DFT results

According to PBEsol on HSE06 geometries, an O vacancy with added H (charge +3; 2.1 Å into the amorphous InGaZnO4 from the interface; nearest its centre are H at 0.0 Å, O at 1.0 Å and O at 2.2 Å) in a stack of amorphous InGaZnO4 with an amorphous Al2O3 overlayer (remark: atoms' shifts narrowly missed their lab check; one small model of the interface; includes a wider rearrangement of the stack; an unsure alignment; atoms move off their sites; the passivant doesn't stay bonded at the defect) has a defect-induced initial-state In 3d CLS of a single atom at 2.9 Å from the centre of the defect of 0.81 eV, a defect-induced initial-state O 1s CLS of a single atom at 3.0 Å from the centre of the defect of 0.05 eV, a defect-induced initial-state Ga 2p CLS of a single atom at 3.1 Å from the centre of the defect of 0.49 eV, a defect-induced initial-state O 1s CLS of a single atom at 3.1 Å from the centre of the defect of 0.63 eV, a defect-induced initial-state O 1s CLS of a single atom at 3.3 Å from the centre of the defect of 0.88 eV and a defect-induced O 1s core-level binding energy shift (initial-state approximation, single atom at 3.4 Å from the defect centre, lower-valued of 2 groups there) of 0.64 eV.